Simulation summary

| Formula | Space group | System | Theory | Remark | Result |
|---|---|---|---|---|---|
| a-In–Ga–Zn–O with cation ratio In:Ga:Zn = 2:3:1 | - | In atom (bonded to 4 O; to 5 O without the defect; 2.75 Å from the defect) at an O vacancy holding one H (charge +1; as H on metal; the missing O was bonded to 2 In and 2 Ga; nearest metals Ga at 1.9 Å, In at 2.3 Å, Ga at 2.5 Å, In at 2.8 Å and Ga at 3.6 Å) | r²SCAN | not checked against measurements; a learned potential made the glass; without the cell's charged background, about 0.2 eV higher per unit of positive charge; with the core hole its sign may differ | initial-state contribution to the In 1s binding energy shift from the average over In atoms in the defect-free film 0.26 eV; change in the atom's initial-state In 1s binding energy on introducing the defect 0.33 eV |
| bare NiO(100) surface | - | etch step CH2F2(g) → CH2F (on 1 Ni and 1 O) + F (on 1 Ni) (CH2F2 breaking its C-F bond), 1.38 nm² cell | RPBE//r2SCAN+rVV10 | not checked against measurements; a lower path may exist; no Hubbard U | activation energy from the adsorbed state 2.13 eV; transition-state energy relative to the separated reactants 2.40 eV; transition-state energy relative to the final state, E<sub>TS</sub> − E<sub>FS</sub> 1.96 eV; E<sub>a</sub>,overall (largest rise from any state to a later one) 2.40 eV |
| Si<sub>2</sub>H<sub>6</sub>* → SiH<sub>3</sub>SiH<sub>2</sub>* + H* on Br-precovered, Si-terminated TaSi<sub>2</sub>(10-12) (7.9 Br/nm²) | - | 1.53 nm² cell | RPBE//rev-vdW-DF2 | not checked against measurements; the surface itself rearranges; it may split as it lands; an adsorbed state may be short-lived; the layer has a lower arrangement that the search missed; may include a further rebuilding of the surface | Δ<sub>r</sub>E for separately adsorbed species 1.35 eV |
| S-site Si in free-standing 1T-PtS<sub>2</sub> single layer | - | - | HSE | the same atoms are lower as another defect; such sites, shapes and spins missed their lab check | total magnetic moment (spin only) in charge state -1 1 Bohr magnetons; nearest-neighbour Si–Pt distance in charge state -1 2.33 Å; net atomic charge of Si from Bader analysis, charge state -1 1.54 e |
| hafnium oxide | Pca2<sub>1</sub> | nearest-neighbor Ta<sub>Hf</sub>–H<sub>i</sub> pair, charge -3, spin 1/2, about C1 symmetry | DD-PBE0 on HSE06 geometries | the electron may be partly the host's own | total hydrogen spin population 0.07 electrons; total hafnium spin population 0.06 electrons; total oxygen spin population 0.23 electrons; total tantalum spin population 0.65 electrons |
| transfer of one hydrogen atom from CH<sub>3</sub>CH<sub>2</sub>I* to the surface, leaving CH<sub>3</sub>CHI*, on Mo(110) initially covered with 2.3 EtCp groups/nm² | - | 1.75 nm² cell | harmonic transition-state theory on r2SCAN+rVV10//rev-vdW-DF2 | the same calculation in rev-vdW-DF2 missed its lab check on clean surfaces' barriers; any barrier to entering the layer is left out; may be too fast, as any rise to the separated fragments isn't counted; a reactant or product has no intact minimum; further bonds break past the saddle | log10 of the reactive sticking probability at 300 °C, assuming no blocking by the layer -4.3 |
| ordered GeSe<sub>0.75</sub>S<sub>0.25</sub> | P-1 | W<sub>Ge</sub> center, an ordered alloy, on the 2i site with 1 S + 2 Se neighbours at a mean 2.53 Å, in the growth that favours it most, with chemical potentials relative to the elements of -1.54 eV for W and 0 eV for Ge | r2SCAN+rVV10 with HSE06 band edges | not checked against measurements | E<sub>f</sub>(q = -2, E<sub>F</sub> = E<sub>VBM</sub>) 5.52 eV; midgap formation energy 3.54 eV |
| α-cristobalite SiO<sub>2</sub>(101) terminated by 4.9 non-geminal single silanol groups per nm² | - | reaction O-BH2* + O3 → O-BH(OOOH)* (oxidant's insertion; following O-H* + BH3 → O-BH2* + H2; the grafted B is bonded to one O of the surface), 1.63 nm² cell | HSE06-D3(BJ)//r2SCAN+rVV10 | not checked against measurements | binding energy before reaction (negative if bound) -0.23 eV; energy of reaction, from isolated reactants to product -4.33 eV |
| the aqueous cleavage of the Ge-O bond of Ge(GeH3)3-OGeH3 (a cluster model of germanium's native oxide) by H2O2 (keeping its O-O bond) | - | 3 further explicit waters, etchant at 1 mol/L, direct path with no adduct | LC-ωPBE-D3(BJ)/SMD//B3LYP-D4 | this method missed its lab check; rough, as its top isn't a saddle | effective activation Gibbs energy at 25 °C (maximum rise above the lowest preceding minimum, reactants included) 108.8 kJ/mol; per-bond log10 TST rate (rate in s⁻¹) for 1 M etchant at T = 25 °C -6.3 |
| a-In–Ga–Zn–O with cation ratio In:Ga:Zn = 1:1:2 | - | Ga atom (neighbours O at 1.84, 1.84, 1.88 and 2.11 Å; H at 1.90 Å; nearest metal Zn at 2.94 Å; 1.9 Å from the defect) at an O vacancy holding one H (charge 0; as H on metal; the missing O was bonded to 1 In, 1 Ga and 2 Zn; nearest metals In at 1.6 Å, Zn at 2.3 Å, Zn at 2.4 Å, Ga at 2.4 Å and Ga at 3.5 Å) | HSE06 on r2SCAN geometries | not checked against measurements; a learned potential made the glass; this method's Ga and In couplings were 30 to 70% too small in two measured radicals; the isotropic part lacks core polarization; this form is never the stable one in HSE06 | A<sub>iso</sub>(⁶⁹Ga) 87.0 MHz; ⁶⁹Ga principal HFCC (smallest in magnitude) 73.0 MHz; principal ⁶⁹Ga hyperfine coupling constant of intermediate magnitude 75.0 MHz; largest-magnitude principal component of the gallium-69 hyperfine interaction 115 MHz |
| alpha-alumina | R-3c | nearest-neighbor Cl<sub>O</sub>–Mg<sub>Al</sub> pair, charge +1, spin 1/2, about C1 symmetry, nucleus: Al with 6 O at 1.82 to 2.03 Å, 1.86 Å from the atom with the most spin | r2SCAN on HSE06 geometries | this charge is never the stable one; the isotropic part lacks core polarization | isotropic ²⁷Al HFCC -23.1 MHz; axial part b of the aluminum-27 hyperfine interaction (A∥ = A<sub>iso</sub> + 2b) 0.64 MHz |
| amorphous Ga-Zn oxide (Ga:Zn = 1:5) | - | Ga atom (bonded to 4 O; 3.16 Å from the defect) at an O vacancy (charge 0; the missing O was bonded to 1 Ga and 3 Zn; nearest metals Zn at 1.6 Å, Ga at 1.6 Å, Zn at 2.4 Å, Zn at 2.4 Å and Ga at 3.2 Å) | LAK on r2SCAN geometries | such values missed their lab check; a learned potential made the glass | ⁷¹Ga quadrupole coupling constant (C_Q) 15.0 MHz |